Crystal  Symmetry  Case  Method  Remark  Orbital MR (B ⊥ I, Bλ = 100 T nm, three-axis average) [%]  Orbital MR (B ⊥ I, Bλ = 1000 T nm, three-axis average) [%]  Three-axis-averaged longitudinal orbital magnetoresistance at Bλ = 100 T·nm [%]  Three-axis-averaged longitudinal orbital magnetoresistance at Bλ = 1000 T·nm [%]
LaNiSn2  Cmcm  r2SCAN structure, axes a < c < b  PBEsol + Boltzmann transport with a constant mean free path  not checked against measurements  2.2  47  0.96  18
Pd5SnSi  P4/mmm  at the r2SCAN equilibrium geometry  HSE06 + Boltzmann transport with a constant mean free path  not checked against measurements  2.8  61  0.75  17
B2 YCd  Pm-3m  at the r2SCAN equilibrium geometry  r2SCAN with spin–orbit coupling + Boltzmann transport with a constant mean free path  not checked against measurements  1.2  24  0.22  5.9
hcp Ca  -  at the r2SCAN equilibrium geometry  PBEsol + Boltzmann transport with a constant mean free path  not checked against measurements  3.4  80  1.4  31
KIn4  I4/mmm  at the r2SCAN equilibrium geometry  r2SCAN with spin–orbit coupling + Boltzmann transport with a constant mean free path  not checked against measurements  3.1  80  1.2  18
MoSi2-type Au2Al  -  at the r2SCAN equilibrium geometry  LAK + Boltzmann transport with a constant mean free path  not checked against measurements; the lattice has imaginary phonons at 295 K in one or more functionals  0.55  24  0.33  16
α-NiAs2  -  r2SCAN-relaxed structure, a < b < c  LAK + Boltzmann transport with a constant mean free path  not checked against measurements  3.5  110  0.85  12
NiTe  R-3m  at the r2SCAN equilibrium geometry  LAK + Boltzmann transport with a constant mean free path  not checked against measurements; without dispersion, so weakly bound layers or chains may lie too far apart  0.58  20  0.24  8.3